Simulation summary

crystal, method, remark, result
F-terminated diamond (111) with a Tl overlayer, r2SCAN, -, interfacial energy σ -5.38 J m⁻²
P4/nbm BaAl2Te4(100) on P-62m CaAgP(10-10), r2SCAN+rVV10, -, interfacial work of separation 1.01 J m⁻²; shortest interatomic distance across the interface 2.33 angstrom; dipole-induced potential shift at the interface 0.58 eV
BeTe (001) with a Hf overlayer, r2SCAN, -, interfacial energy σ 0.30 J m⁻²
"Al2O3 covered by crystalline WAlC2, interfacial oxygen 4.5 nm⁻²", r2SCAN with HSE06 band edges, a learned potential made the glass; doubtful, p-type barrier height 4.10 eV
"I-42d MgGeP2 (110)/I-42d ZnSiAs2 (110) heterointerface, lattice match 2", r2SCAN+rVV10 with HSE06 band edges, this method missed its lab check, barrier height for holes going from the film to the substrate -0.63 eV; barrier height for electrons going from the substrate to the film -0.24 eV
Cmc21 K2Se3 (100)/P21/c Ba2TiO4 (10-1) heterointerface, r2SCAN+rVV10 with HSE06 band edges, -, barrier height for holes going from the film to the substrate 1.87 eV; barrier height for electrons going from the substrate to the film -2.41 eV
Pnma Ca2GeO4(100) on P21/c As2Se3(010), r2SCAN+rVV10 with HSE06 band edges, -, barrier height for holes going from the film to the substrate -0.81 eV; barrier height for electrons going from the substrate to the film 2.68 eV
Os (10-10)/single-layer SnSe contact, r2SCAN+rVV10, the sheet didn't stay whole, work of adhesion W_adh for rigid separation 3.302 J m⁻²; height of the monolayer above the substrate surface 1.986 angstrom; contact work function 5.178 eV; vacuum level shift on adding the 2D layer -0.837 eV
In0.0625Al0.9375As0.4375P0.5625/Al0.3125Ga0.6875As0.6875P0.3125 grown on GaAs(110), HSE06 + spin-orbit coupling, -, barrier height for electrons going from the first layer to the second layer 0.356 eV; barrier height for holes going from the first layer to the second layer -0.447 eV; calculated energy gap of the first layer 2.010 eV; calculated energy gap of the second layer 1.919 eV
Os (10-10)/single-layer PdSe2 contact, r2SCAN+rVV10 with HSE06 band edges, "the sheet didn't stay whole; this method failed a lab check: a barrier's change between two contacts, against spectra", n-type barrier height 1.073 eV; p-type barrier height 1.172 eV
"F-43m InP (110)/I-42d CuAlTe2 (110) heterointerface, lattice match 3", HSE06, this method missed its lab check, barrier height for holes going from the film to the substrate -0.46 eV; barrier height for electrons going from the substrate to the film -1.18 eV
film of B0.9Y0.1O0.91N0.39 on GaN, r2SCAN, a learned potential made the glass, density of the insulating layer 2.223 g/cm³; electronic dielectric constant of the gate insulator 2.643